Computed values

| crystal | space group | case | functional | remark | result | experiment |
|---|---|---|---|---|---|---|
| ordered CsBa1.5Sr1.5 | R3m | ε = +2% along [0001], all other strain components zero | DFT-PBE | - | mean density of states in a window of roughly ±0.2 eV centred on E_F 1.659 states/eV per atom; strain-induced change in total energy 1.096 meV/atom; σ (uniaxial, tension positive) 0.315 GPa | - |
| IrNiSi | F-43m | - | WC | - | mean density of states in a window of roughly ±0.2 eV centred on E_F 0.866 states/eV per atom; Fermi velocity averaged over the Fermi surface 3.489 10⁵ m/s | - |
| VW2Ge3Si3 | Cm | (001) plane strained biaxially by -3% | SCAN | - | mean density of states in a window of roughly ±0.2 eV centred on E_F 0.298 states/eV per atom | - |
| Ni3Fe5 | Cmm2 | at 12 GPa | DFT-PBEsol | doubtful | mean density of states in a window of roughly ±0.2 eV centred on E_F 0.993 states/eV per atom | - |
| CoNiGeSi | P21 | - | DFT-PBE | - | mean density of states in a window of roughly ±0.2 eV centred on E_F 0.471 states/eV per atom | - |
| NiCu3 | R-3m | (0001) plane strained biaxially by -1% | DFT-PBEsol | - | mean density of states in a window of roughly ±0.2 eV centred on E_F 0.500 states/eV per atom; Fermi velocity averaged over the Fermi surface 5.556 10⁵ m/s; strain-induced change in total energy 2.651 meV/atom; ⟨σ_∥⟩ (tension positive) -3.799 GPa | - |
| LiMnBi2 | P4/nmm | - | PW91 | not the ground state | mean density of states in a window of roughly ±0.2 eV centred on E_F 0.709 states/eV per atom; degree of spin polarisation around E_F -22.95 %; largest local magnetic moment (spin contribution) 3.224 Bohr magnetons | - |
| B2 CoGa | Pm-3m | - | vdW-DF | - | mean density of states in a window of roughly ±0.2 eV centred on E_F 0.703 states/eV per atom; Fermi velocity averaged over the Fermi surface 2.499 10⁵ m/s | - |
| V2GaN | P63/mmc | uniaxial strain ∥ [0001]: -1% | DFT-PBE | - | mean density of states in a window of roughly ±0.2 eV centred on E_F 0.763 states/eV per atom; strain-induced change in total energy 0.685 meV/atom; σ (uniaxial, tension positive) -1.980 GPa | - |
| CdSiSb2 | P3m1 | - | DFT (LDA) | - | mean density of states in a window of roughly ±0.2 eV centred on E_F 0.434 states/eV per atom; Fermi velocity averaged over the Fermi surface 4.302 10⁵ m/s | - |
| γ-TiH | P42/mmc | (001) in-plane biaxial strain of +3%, no out-of-plane cell relaxation | LDA (VWN) | - | mean density of states in a window of roughly ±0.2 eV centred on E_F 0.663 states/eV per atom; Fermi velocity averaged over the Fermi surface 2.288 10⁵ m/s | - |
| Mg4PbP2As2 | P4/mmm | - | DFT-r2SCAN | - | mean density of states in a window of roughly ±0.2 eV centred on E_F 0.628 states/eV per atom | - |
| MnFeAs | P-62m | (10-10) plane strained biaxially by +1.5% | DFT-PBEsol | doubtful | mean density of states in a window of roughly ±0.2 eV centred on E_F 0.487 states/eV per atom; degree of spin polarisation around E_F -17.58 % | - |
| SrPd2As2 | I4/mmm | (001) in-plane biaxial strain of +3%, no out-of-plane cell relaxation | DFT-PBEsol | doubtful: the k-mesh, or the interpolation on it, may be too coarse | mean density of states in a window of roughly ±0.2 eV centred on E_F 0.408 states/eV per atom | - |
| δ-TiH2 | Fm-3m | - | DFT-PBEsol | - | mean density of states in a window of roughly ±0.2 eV centred on E_F 0.565 states/eV per atom; Fermi velocity averaged over the Fermi surface 1.945 10⁵ m/s | - |
| cubic BaMoO3 | - | at a pressure of 15 GPa | WC | - | mean density of states in a window of roughly ±0.2 eV centred on E_F 0.348 states/eV per atom | - |
| ordered TiGa0.5Al0.5 | Cmmm | - | DFT-PBEsol | - | mean density of states in a window of roughly ±0.2 eV centred on E_F 0.863 states/eV per atom; Fermi velocity averaged over the Fermi surface 3.204 10⁵ m/s | - |
| TaMo7 | C2/m | - | TPSS | - | mean density of states in a window of roughly ±0.2 eV centred on E_F 0.540 states/eV per atom | - |
| TaMo | Cmmm | +2.25% biaxial strain in the (100) plane | DFT-r2SCAN | - | mean density of states in a window of roughly ±0.2 eV centred on E_F 0.734 states/eV per atom; Fermi velocity averaged over the Fermi surface 6.425 10⁵ m/s | - |
| NbZr2O6 | P-3m1 | +0.5% biaxial strain in the (11-20) plane | DFT-PBE | - | mean density of states in a window of roughly ±0.2 eV centred on E_F 0.668 states/eV per atom; strain-induced change in total energy 0.451 meV/atom; ⟨σ_∥⟩ (tension positive) 1.663 GPa | - |
| ZrN | P63/mmc | with the lattice vectors of NbN | DFT-PBEsol | - | mean density of states in a window of roughly ±0.2 eV centred on E_F 0.293 states/eV per atom; Fermi velocity averaged over the Fermi surface 5.371 10⁵ m/s; Hill shear modulus 208.7 GPa; Young's modulus (Voigt–Reuss–Hill average) 536.8 GPa; elastic stiffness constant C11 705.0 GPa; elastic stiffness constant C12 260.3 GPa | unstrained ZrN (NaCl type, Fm-3m): shear modulus 159 GPa; unstrained ZrN (fcc, Fm-3m): Young's modulus 510 GPa |
| Sn | Pm-3m | at 1 GPa | DFT-r2SCAN | doubtful | mean density of states in a window of roughly ±0.2 eV centred on E_F 0.542 states/eV per atom; Fermi velocity averaged over the Fermi surface 13.70 10⁵ m/s | - |
| rock-salt CdTe | Fm-3m | - | PBEsol+U | - | mean density of states in a window of roughly ±0.2 eV centred on E_F 0.458 states/eV per atom; Fermi velocity averaged over the Fermi surface 5.580 10⁵ m/s | - |
| TaVRu2 | P4/mmm | (001) plane strained biaxially by -1.5% | WC | - | mean density of states in a window of roughly ±0.2 eV centred on E_F 0.867 states/eV per atom; Fermi velocity averaged over the Fermi surface 3.870 10⁵ m/s | - |
| Ni2CuSn | F-43m | - | DFT-PBEsol | - | mean density of states in a window of roughly ±0.2 eV centred on E_F 0.547 states/eV per atom; Fermi velocity averaged over the Fermi surface 6.237 10⁵ m/s | - |
| SbBN2 | P-6m2 | with the lattice vectors of AlBN2 | vdW-DF-C09 | doubtful: it relaxed to a cell whose proportions differ from the given one's by over 8% | mean density of states in a window of roughly ±0.2 eV centred on E_F 0.425 states/eV per atom; Fermi velocity averaged over the Fermi surface 5.109 10⁵ m/s | - |
| NbWSe2Te2 | P3m1 | uniaxial strain ∥ [1-100]: +1.2% | rev-vdW-DF2 | - | mean density of states in a window of roughly ±0.2 eV centred on E_F 0.566 states/eV per atom; strain-induced change in total energy 1.188 meV/atom; σ (uniaxial, tension positive) 1.471 GPa | - |
| NdFeO3 | Pm-3m | - | DFT-PBEsol | not the ground state | mean density of states in a window of roughly ±0.2 eV centred on E_F 1.678 states/eV per atom; degree of spin polarisation around E_F 58.20 %; largest local magnetic moment (spin contribution) 3.009 Bohr magnetons | NdFeO3 (orthorhombic perovskite, Pnma): ordered moment 4.57 μB (powder, for Fe, neutron diffraction) |
| Zr3CN2 | Immm | uniaxial strain ∥ [001]: +2% | DFT (LDA) | - | mean density of states in a window of roughly ±0.2 eV centred on E_F 0.286 states/eV per atom | - |
| NbPtSe4 | P2/m | - | PBE+D3(BJ) | - | mean density of states in a window of roughly ±0.2 eV centred on E_F 0.609 states/eV per atom | - |
| Ni2AgSn | Fm-3m | +3.6% biaxial strain in the (110) plane, other dimensions held | DFT-PBEsol | - | mean density of states in a window of roughly ±0.2 eV centred on E_F 0.609 states/eV per atom; Fermi velocity averaged over the Fermi surface 5.788 10⁵ m/s; strain-induced change in total energy 35.37 meV/atom; ⟨σ_∥⟩ (tension positive) 10.19 GPa | - |
| KScNb2O6 | Amm2 | - | DFT-PBE | - | mean density of states in a window of roughly ±0.2 eV centred on E_F 0.336 states/eV per atom | - |